Relaxed structures from a DFT study of Cu substituting for Al at the coincidence interface of RuAl(110) with N-terminated TiN(111)

They can include metastable forms and reference structures, such as a clean host or a free molecule. Learned potentials proposed many of the starting structures, and made any amorphous part.

A slab (Al77CuN84Ru78Ti63), relaxed in r2SCAN with the first 68 atoms held:
303
Lattice="-2.9827 8.4365 0 -17.8964 -4.2182 0 0 0 32.23" pbc="T T F"
Ti -1.321 0.802 12.336
Ti -6.276 -0.769 12.412
Ti -9.238 -0.168 12.442
Ti -15.205 1.019 12.412
Ti -4.257 1.421 12.355
Ti -18.213 1.636 12.414
Ti -8.235 4.855 12.425
Ti -11.225 5.445 12.398
Ti -3.301 6.458 12.401
Ti -11.24 -2.417 12.469
Ti -17.233 -1.185 12.519
Ti -12.188 0.432 12.473
Ti -7.21 2.055 12.483
Ti -10.185 2.658 12.524
Ti -13.209 3.204 12.53
Ti -16.2 3.789 12.487
Ti -5.223 4.242 12.515
Ti -19.212 4.401 12.464
Ti -6.272 7.06 12.455
Ti -14.247 -1.791 12.582
Ti -2.273 3.633 12.556
N -3.921 3.05 13.396
N -17.866 3.3 13.392
N -6.909 3.782 13.394
N -1.998 5.39 13.387
N -2.969 8.17 13.4
N -2.942 0.342 13.499
N -0.981 2.365 13.473
N -14.887 2.618 13.476
N -9.933 4.431 13.505
N -4.916 5.973 13.455
N -12.853 -2.908 13.636
N -15.898 -2.361 13.563
N -10.828 -0.698 13.597
N -16.986 0.495 13.564
N -5.899 0.877 13.577
N -8.864 1.602 13.601
N -11.845 2.06 13.577
N -12.892 4.904 13.593
N -7.933 -1.406 13.687
N -13.88 -0.031 13.684
N -7.905 6.545 13.69
Ru -12.301 -0.96 15.003
Ru -15.267 -0.964 15.062
Ru -9.402 -0.799 15.101
Ru -6.415 -0.804 15.058
Al -1.974 1.276 15.077
Ru -9.4 3.31 15.141
Ru -12.399 3.364 15.148
Al -10.833 5.459 15.139
Al -16.813 -3.007 15.232
Ru -18.279 -0.886 15.155
Al -13.861 1.266 15.199
Al -10.934 1.277 15.225
Ru -6.46 3.392 15.242
Ru -6.472 7.604 15.171
Al -13.825 -3.034 15.338
Al -16.813 1.253 15.299
Al -7.927 1.266 15.298
Al -4.974 1.277 15.258
Ru -18.278 3.332 15.291
Ru -3.528 3.348 15.3
Ru -15.349 3.351 15.258
Al -13.794 5.417 15.286
Al -1.943 5.439 15.27
Al -7.901 5.463 15.307
Al -4.966 5.511 15.307
Ru -3.383 7.598 15.253
Cu -12.222 0.442 5.54
N -15.854 -2.29 6.535
N -7.941 -1.291 6.535
N -10.926 -0.68 6.508
N -13.854 -0.089 6.508
N -2.956 0.32 6.499
N -16.847 0.514 6.533
N -5.949 0.92 6.519
N -11.899 2.106 6.518
N -0.951 2.531 6.51
N -3.948 3.132 6.509
N -17.849 3.33 6.531
N -6.939 3.729 6.521
N -9.926 4.322 6.537
N -1.947 5.337 6.511
N -4.941 5.94 6.505
N -7.938 6.538 6.517
N -2.941 8.158 6.504
N -12.885 -2.9 6.571
N -8.931 1.518 6.56
N -14.865 2.717 6.567
N -12.899 4.931 6.551
Ti -4.606 7.643 7.239
Ti -14.553 -3.417 7.317
Ti -17.523 -2.799 7.267
Ti -9.583 -1.801 7.293
Ti -15.529 -0.596 7.291
Ti -4.613 -0.193 7.255
Ti -18.521 0.008 7.273
Ti -7.584 0.403 7.305
Ti -2.616 2.02 7.25
Ti -16.543 2.212 7.302
Ti -5.601 2.622 7.273
Ti -19.52 2.818 7.258
Ti -8.58 3.231 7.304
Ti -11.569 3.817 7.308
Ti -14.544 4.421 7.336
Ti -3.613 4.83 7.266
Ti -6.598 5.431 7.268
Ti -9.586 6.029 7.282
Ti -12.563 -1.256 7.406
Ti -10.519 1.021 7.396
Ti -13.585 1.635 7.388
N -11.241 -2.384 8.841
N -14.201 -1.786 8.846
N -17.184 -1.181 8.82
N -6.281 -0.77 8.805
N -9.268 -0.167 8.828
N -1.294 0.831 8.787
N -15.189 1.015 8.838
N -4.285 1.433 8.793
N -18.173 1.626 8.815
N -7.265 2.037 8.826
N -10.25 2.632 8.843
N -13.214 3.232 8.845
N -2.274 3.647 8.793
N -16.193 3.84 8.843
N -5.275 4.247 8.791
N -19.177 4.446 8.807
N -8.266 4.841 8.807
N -11.247 5.443 8.824
N -3.273 6.45 8.791
N -6.274 7.054 8.79
N -12.231 0.42 8.87
Ti -2.967 0.285 9.875
Ti -16.834 0.488 9.942
Ti -5.958 0.9 9.935
Ti -0.968 2.509 9.913
Ti -3.954 3.105 9.933
Ti -17.834 3.292 9.942
Ti -9.914 4.327 9.947
Ti -1.949 5.312 9.925
Ti -4.97 5.923 9.926
Ti -7.963 6.531 9.939
Ti -2.921 8.119 9.875
Ti -12.881 -2.914 10.015
Ti -15.856 -2.309 9.979
Ti -7.942 -1.313 9.964
Ti -10.874 -0.715 10.004
Ti -13.84 -0.128 10.003
Ti -8.906 1.513 10.008
Ti -11.897 2.101 10.012
Ti -14.875 2.705 9.984
Ti -6.923 3.719 9.952
Ti -12.899 4.934 9.976
N -17.522 -2.855 11.129
N -2.615 1.969 11.117
N -19.529 2.787 11.118
N -3.613 4.775 11.131
N -6.596 5.405 11.146
N -4.627 7.589 11.107
N -9.574 -1.84 11.208
N -15.541 -0.676 11.232
N -4.615 -0.253 11.156
N -18.523 -0.066 11.168
N -7.585 0.371 11.21
N -10.566 0.98 11.231
N -13.548 1.547 11.217
N -16.538 2.157 11.175
N -5.601 2.583 11.155
N -8.591 3.197 11.188
N -11.568 3.769 11.205
N -14.531 4.357 11.221
N -17.511 4.993 11.197
N -9.573 6.002 11.162
N -12.56 -1.255 11.257
Ru -15.323 1.198 17.249
Ru -12.37 1.199 17.224
Ru -0.471 1.226 17.238
Ru -12.34 5.484 17.249
Ru -9.416 5.466 17.226
Ru -15.37 -2.994 17.285
Al -16.831 -0.889 17.316
Al -13.865 -0.894 17.312
Al -10.89 -0.878 17.333
Al -7.871 -0.87 17.348
Al -4.925 -0.864 17.345
Ru -18.33 1.227 17.279
Ru -9.405 1.202 17.274
Ru -6.415 1.231 17.289
Ru -3.414 1.257 17.253
Al -13.822 3.341 17.315
Al -10.876 3.334 17.275
Al -7.934 3.339 17.343
Al -1.894 3.348 17.337
Ru -3.436 5.447 17.288
Ru -15.324 5.47 17.295
Ru -6.435 5.461 17.32
Al -4.966 7.562 17.329
Al -19.858 3.334 17.376
Al -16.821 3.337 17.385
Al -4.945 3.352 17.417
Al -16.867 -2.992 19.395
Al -13.873 -2.994 19.397
Ru -18.333 -0.881 19.422
Ru -15.353 -0.885 19.413
Ru -12.376 -0.882 19.421
Ru -9.388 -0.879 19.433
Ru -6.408 -0.873 19.434
Al -16.837 1.232 19.396
Al -13.861 1.23 19.379
Al -10.891 1.226 19.387
Al -7.899 1.23 19.402
Al -4.906 1.238 19.409
Al -1.935 1.233 19.397
Ru -18.344 3.34 19.439
Ru -15.339 3.342 19.415
Ru -12.359 3.336 19.384
Ru -9.402 3.334 19.402
Ru -6.426 3.337 19.45
Ru -3.414 3.338 19.444
Al -13.84 5.447 19.399
Al -10.868 5.448 19.389
Al -7.924 5.448 19.407
Al -4.922 5.446 19.424
Al -1.935 5.451 19.417
Ru -6.414 7.563 19.433
Ru -3.443 7.561 19.433
Ru -15.357 -2.993 21.526
Al -16.837 -0.883 21.532
Al -10.883 -0.884 21.539
Al -4.924 -0.876 21.543
Ru -18.333 1.225 21.532
Ru -15.35 1.224 21.517
Ru -12.388 1.217 21.494
Ru -9.377 1.217 21.5
Ru -6.412 1.23 21.535
Ru -3.425 1.233 21.541
Ru -0.442 1.228 21.535
Al -19.831 3.333 21.536
Al -16.84 3.331 21.522
Al -13.854 3.337 21.5
Al -10.883 3.334 21.504
Al -7.916 3.342 21.535
Al -4.923 3.339 21.54
Al -1.928 3.339 21.538
Ru -6.416 5.449 21.539
Ru -3.429 5.446 21.545
Ru -15.371 5.453 21.497
Ru -12.354 5.452 21.5
Ru -9.394 5.451 21.529
Al -4.921 7.557 21.541
Al -13.853 -0.885 21.557
Al -7.913 -0.88 21.566
Al -10.882 1.257 23.489
Al -13.868 5.411 23.487
Al -16.836 -2.999 23.644
Al -13.86 -3 23.617
Ru -18.328 -0.887 23.623
Ru -15.338 -0.892 23.633
Ru -6.426 -0.873 23.642
Al -16.829 1.218 23.629
Al -13.864 1.214 23.608
Al -7.907 1.233 23.625
Al -4.928 1.234 23.649
Al -1.932 1.227 23.649
Ru -18.322 3.328 23.631
Ru -15.34 3.329 23.62
Ru -12.373 3.336 23.609
Ru -9.409 3.339 23.629
Ru -6.426 3.342 23.638
Ru -3.427 3.339 23.631
Al -1.923 5.442 23.648
Al -10.88 5.455 23.617
Al -7.917 5.452 23.641
Ru -6.417 7.56 23.628
Ru -3.423 7.551 23.63
Ru -12.327 -0.885 23.728
Ru -9.439 -0.884 23.733
Al -4.928 5.448 23.653
Ru -12.19 1.137 25.616
Ru -9.582 1.188 25.63
Ru -15.171 5.48 25.626
Ru -12.562 5.536 25.616
Ru -15.331 -3.003 25.731
Al -16.848 -0.908 25.704
Al -4.914 -0.861 25.71
Ru -18.292 1.245 25.729
Ru -15.342 1.192 25.727
Ru -6.432 1.236 25.737
Ru -3.424 1.242 25.736
Ru -0.441 1.209 25.735
Al -13.806 3.205 25.678
Al -19.819 3.325 25.713
Al -7.978 3.292 25.715
Al -4.926 3.344 25.717
Al -16.77 3.377 25.708
Al -1.91 3.351 25.707
Al -10.945 3.467 25.684
Ru -6.451 5.423 25.736
Ru -3.423 5.443 25.734
Ru -9.407 5.48 25.737
Al -4.936 7.536 25.709
Al -13.865 -0.912 25.757
Al -7.901 -0.853 25.764
